Simulation summary

r2SCAN meta-GGA run on Y4ZnAl3 (#123) finished: shortest Y–Zn bond length = 3.07 Å, shortest Y–Al bond length = 3.12 Å
r2SCAN meta-GGA run on CaCoGa4 (#51) finished: zz component of the Ca electric-field-gradient tensor in its principal axis system = 1.80 ×10²¹ V/m², (Vxx − Vyy)/Vzz at the Ca site = 0.97, magnitude of the Ca quadrupole coupling constant = 1.77 MHz, highest Ca NQR frequency = 0.341 MHz
r2SCAN meta-GGA run on Ca2AgAu2 (#71) finished: n(Ag 4d) per atom summed over filled states = 9.9, EF-referenced center of mass of the occupied Ag 4d partial DOS = -4.82 eV, n(Au 5d) per atom summed over filled states = 9.8, EF-referenced center of mass of the occupied Au 5d partial DOS = -4.76 eV
r2SCAN shifted to the HSE06 gap run on CuMg14AlO16 (#47) finished: zero-frequency electronic refractive index = 1.70, clamped-ion dielectric permittivity ε(∞) = 2.91, n(589 nm) = 1.72, long-wavelength refractive-index anisotropy = 0.015, refractive-index anisotropy at 589 nm = 0.019, Abbe number = 59
r2SCAN meta-GGA run on CmP3O9 (C2221) finished: cell volume per atom = 13 Å3/atom
r2SCAN meta-GGA run on La3Rh2Sn4 (#12) finished: PDOS(EF) of lanthanum 5d orbitals per eV per atom of La = 0.86, PDOS(EF) of lanthanum 4f orbitals per eV per atom of La = 0.069, PDOS(EF) of rhodium 4d orbitals per eV per atom of Rh = 0.48, PDOS(EF) of tin 5s orbitals per eV per atom of Sn = 0.028, PDOS(EF) of tin 5p orbitals per eV per atom of Sn = 0.31
r2SCAN meta-GGA run on YbZr2Ru3 (#123) finished: mean Bader basin volume V_Bader of Yb = 14.4 Å³, mean Bader basin volume V_Bader of Zr = 13.0 Å³, mean Bader basin volume V_Bader of Ru = 22.1 Å³
r2SCAN+rVV10 run on Co3IrTe8 (#12) finished: Fermi-level DOS including spin-orbit effects = 0.48 per eV per atom
r2SCAN meta-GGA run on NiPtCuGa (#47) finished: mean Bader effective charge QB of Ni = 0.03 e, mean Bader effective charge QB of Pt = -0.88 e, mean Bader effective charge QB of Cu = 0.18 e, mean Bader effective charge QB of Ga = 0.67 e
r2SCAN+U run on Rb2CoPdO4 (#38) finished: mean Bader basin volume V_Bader of Rb = 27.3 Å³, mean Bader basin volume V_Bader of Co = 13.1 Å³, mean Bader basin volume V_Bader of Pd = 22.6 Å³, mean Bader basin volume V_Bader of O = 16.3 Å³
r2SCAN meta-GGA run on Ba2CaGa3Sn4 (P-4m2) finished: shortest Ga–Sn bond length = 2.79 Å, shortest Ca–Sn bond length = 3.08 Å, shortest Ba–Ga bond length = 3.69 Å
r2SCAN meta-GGA run on Fe3Ni13 (#187) finished: enthalpy of formation = -0.1 eV atom⁻¹